First-principles data

free-standing slab model of the (011) surface of polar orthorhombic Pmn2_1 HfO₂ containing 8 cation layers, surfaces labeled by the direction of P in the as-cut film, nothing adsorbed, axes of the 3.4 × 5.1 × 3.8 Å cell; r2SCAN+rVV10 (remark: not checked against measurements; the film left that phase as it relaxed, and what it became depends on the search; the phase may yet survive in DFT; a lower form may have been missed); mean bond length of O bound to 2 cations (at the polarization's negative face) 1.98 Å; mean Bader charge of O bound to 2 cations (at the polarization's negative face) -1.22 e; mean bond length of O bound to 3 cations (at the polarization's negative face) 2.13 Å; mean Bader charge of O bound to 3 cations (at the polarization's negative face) -1.33 e; mean bond length of O bound to 4 cations (at the polarization's negative face) 2.19 Å; mean Bader charge of O bound to 4 cations (at the polarization's negative face) -1.35 e
t-Hf₀.₅Zr₀.₅O₂ (100) slab in vacuum (P42/nmc, 10 cation layers), bare slab with cations ordered in alternating Hf and Zr planes, Miller indices for a 3.6 × 3.6 × 5.2 Å cell; r2SCAN+rVV10 (remark: not checked against measurements; it may have no barrier to the lower form; only metastable); mean bond length of O bound to 2 cations (at the surface) 2.06 Å; mean Bader charge of O bound to 2 cations (at the surface) -1.26 e; mean bond length of O bound to 3 cations (at the surface) 2.16 Å; mean Bader charge of O bound to 3 cations (at the surface) -1.31 e
t-ZrO₂ (001) slab in vacuum (P42/nmc, 6 cation layers), H₂O adsorbed on both surfaces at 2 per 26 Å² each, indexed to lattice parameters 3.6, 3.6 and 5.2 Å; r2SCAN+rVV10 (remark: not checked against measurements; the film left that phase as it relaxed, and what it became depends on the search); mean bond length of O bound to 2 cations (at the surface) 2.03 Å; mean Bader charge of O bound to 2 cations (at the surface) -1.27 e; mean bond length of O bound to 3 cations (at the surface) 2.09 Å; mean Bader charge of O bound to 3 cations (at the surface) -1.31 e; mean bond length of OH bound to 2 cations (at the surface) 2.19 Å; mean Bader charge of OH bound to 2 cations (at the surface) -0.70 e
2-cation-layer free-standing (100) slab of α-PbO₂-structured TiO₂ (Pbcn), Miller indices referred to a 4.5 × 5.5 × 4.9 Å cell, clean surface; r2SCAN+rVV10 (remark: not checked against measurements; the film left that phase as it relaxed, and what it became depends on the search); mean bond length of O bound to 2 cations (at the surface) 1.81 Å; mean Bader charge of O bound to 2 cations (at the surface) -1.04 e; mean bond length of O bound to 3 cations (at the surface) 1.95 Å; mean Bader charge of O bound to 3 cations (at the surface) -1.20 e